Calculations on a two-dimensional crystal of ZrHf₃S₂Se₆ in Pm (2 layers) with HSE06+D3 yield an electron affinity χ of 4.98 eV.
With HSE06, we obtain for ZnCo₃ in P4/mmm (remark: doubtful: it includes the strain energy of another functional's geometry) a formation energy per atom of -0.10 eV atom⁻¹.
With PET-OMAD-S (machine-learned potential), we obtain for the (100) surface of Nb6WRh in I4/mmm (9.1 Å film) a γ_surf of 2.31 J/m².
With PBEsol, we obtain for the (010) surface of PbS in P21/m (6.0 Å film) a valence band maximum below the vacuum level of 5.26 eV. In the lab, PbS (Fm-3m) shows an ionisation energy of 5 eV (photoemission threshold).
With GAM, we obtain for the (11-20) surface of CdCN2 in R-3m (12.3 Å film) an electron affinity χ of 2.72 eV.
Calculations on Ge substituting for As (next to 4 Al) in GaAl3N2As2 in P3m1 (1 in 8) with vdW-DF-cx (remark: doubtful: it includes the strain energy of another functional's geometry) yield an energy of substitution of 1.02 eV.
With r2SCAN+D3(BJ)-ATM, we obtain for the neutral Cl vacancy (site 1 of 2) in ScLiNa₂Cl₆ in R3 (40-atom cell, from the pure elements) (remark: doubtful: it includes the strain energy of another functional's geometry) a formation energy E_f of 4.59 eV.
Calculations on the neutral Ge vacancy (site 1 of 5) in Sn₆Ge₅Si in P3m1 (36-atom cell) with PBEsol yield a DOS near EF (about ±0.4 eV) of 0.236 states/eV per atom.